First-principles data

When the (010) face of Ba2CoB2O6 in C2/m (film 7.9 angstroms in thickness) is calculated with r²SCAN (remark: not the ground state), the net magnetic moment μ is 0.27 μB per atom.
When the (11-20) surface of MnFeNi2 in R3m (7.3 Å film) is calculated with r²SCAN, the net magnetic moment μ is 2.04 μB per atom.
We ran optB86b-vdW on the (010) face of RuCrO4 in Cmmm (film 9.6 angstroms in thickness) (remark: doubtful) and found that its net magnetic moment μ is 0.35 μB per atom.
When USbAs in P4/nmm is calculated with r²SCAN (remark: doubtful: the cells may be in different spin or electronic states, so their differences needn't come from the stated change), the net magnetic moment μ is 0.56 μB per atom.
We ran r2SCAN+rVV10 on NbCr2SeS5 in Cm and found that its net magnetic moment μ is 0.57 μB per atom.
We ran HISS on the (110) surface of CoAgCu4 in P4mm (3.7 Å film) and found that its net magnetic moment μ is 0.33 μB per atom.
We ran r2SCAN+rVV10 on the (110) surface of CoNiCu3Al5 in P4mm (6.2 Å film) and found that its net magnetic moment μ is 0.09 μB per atom.
We ran r2SCAN+rVV10 on Pt6Ni2Al in C2/m and found that its net magnetic moment μ is 0.28 μB per atom.
When CsFe2SbP in Cmcm is calculated with AM05, the net magnetic moment μ is 0.24 μB per atom.
When the (110) surface of Mn2IrSi in F-43m (8.1 Å film) is calculated with LDA (remark: doubtful), the net magnetic moment μ is 0.95 μB per atom.
When a sheet of V2CdBr6 in C2/m (2 layers) is calculated with r2SCAN+D3(BJ)-ATM (remark: not the ground state), the net magnetic moment μ is 0.67 μB per atom.
When the (110) face of VCrFe2 in F-43m (film 6.0 angstroms in thickness) is calculated with r²SCAN (remark: doubtful), the net magnetic moment μ is 1.14 μB per atom.